mBEEF gives Au [Fm-3m] a DOS near E_F (about ±0.4 eV) of 0.268 states/eV per atom.
hybrid DFT (HSE06) predicts that Ba2Sr3SnS6 [C2] has a calculated E_gap of 2.78 eV.
DFT (PBEsol) predicts that Cu2AlBS4 [C2] has an optical absorption threshold at 10 per micron of 2.889 eV, an optical reflectivity at a wavelength of 589 nm of 27.03 %, a RI at 589 nm of 3.166, a k (589 nm) of 0.017, a RI at 193 nm of 2.926 and a k (193 nm) of 1.539.
DD-RSH-CAM predicts that H6PNO4 [I-42d] has a calculated width of the largest electronic gap close to E_F of 10.50 eV and a calculated HOMO-LUMO gap of 10.50 eV. When it is measured, the optical gap is 6.8 eV (approximate one-photon absorption edge).
HSE12s predicts that a (100)-oriented Sr2TiO3F2 surface [P4/nmm] (7.5 Å film) has an E_vac − E_CBM of 1.53 eV.
DFT (PBEsol) gives H substituting for O (site 3 of 4) in Ag2CuAsO4 [P1] (1 in 16) a substitutional energy of 1.69 eV.
PET-MAD-S 1.6 (machine-learned potential) predicts that the (10-10) surface of BaCa6 [R-3] (14.2 Å film) has a surface energy γ of 0.49 J/m2.
DFT-LDA gives a Va_{Ca}× center in CaAl2Si2 [P63/mmc] (30-atom cell, from the pure elements) (remark: doubtful: it includes the strain energy of another functional's geometry) an E_f of 3.25 eV.